DFT results

Task: estimate the r2SCAN+rVV10 result for a surface Cu atom (bonded to 9 Cu, and to Ir of the adsorbate; 0.1 Å above the adsorbate-free surface's top heavy atom; one of 4 alike) beside intact adsorbed (1,3-cyclohexadiene)(methylcyclopentadienyl)iridium on clean (111) surface of copper (coverage = 0.67/nm2) (remark: partly dissociated, with a bond stretched by over 18%).
Answer: length of the shortest copper–copper bond 2.51 Å, length of the longest copper–copper bond 2.59 Å and Cu(surface)-Ir(adsorbate) bond distance 2.80 Å